DFT results

Rb2CdThO4 (P2/m) / r2SCAN shifted to the HSE06 gap / 589 nm index of refraction with vibration direction nearly normal to (001) 1.87 / refractive index at 589 nm for light polarized at 9° to a 1.94 / refractive index at 589 nm for light polarized along b 1.96
Li2NpSe3 (Cmmm) / r2SCAN shifted to the HSE06 gap / na(589 nm) 2.88 / refractive index at 589 nm for light polarized along b 2.56 / refractive index nc at 589 nm 2.84